compound & symmetry & system & method & net spin moment of the cell [μB] & largest spin moment on one atom [μB] \\
\hline
Cl6 Li1 Sb1 Tl2 & C2/m, no. 12 & titanium substituting for antimony (Ti_Sb), 1 out of 4 & r2SCAN+rVV10 & 1 & 0.865 \\
Cd1 Mg1 S1 Se1 & Pmc2_1, no. 26 & phosphorus substituting for sulfur (P_S), 1 out of 8 & DFT (r2SCAN) & 1 & 0.451 \\
hexagonal ZnTiO3 & - & molybdenum substituting for titanium (Mo_Ti), 1 out of 8 & DFT (PBEsol) & 2 & 0.948 \\
Ag3 Nb1 S2 Se2 & Cmm2, no. 35 & molybdenum substituting for niobium (Mo_Nb), 1 out of 4 & DFT (PBEsol) & 0.999 & 0.712 \\
Ba1 F6 K1 V1 & P3m1, no. 156 & neutral potassium self-interstitial (K_i), 27-atom supercell & GAM & 7 & 2.352 \\
Cr2 O8 Rb1 Sc1 & C2/m, no. 12 & fluorine substituting for oxygen (F_O) (site 1 of 3), 1 out of 24 & r2SCAN+rVV10 & 1 & 0.784 \\
F6 Ge1 Sr1 & R-3, no. 148 & neutral copper in an interstitial position (Cu_i), 32-atom supercell & PBEsol+U & 1 & 0.510 \\
BiTaO4 & P-1 & C substituting for O (site 8 of 8), 1 in 16 & DFT (r2SCAN) & 2 & 1.194 \\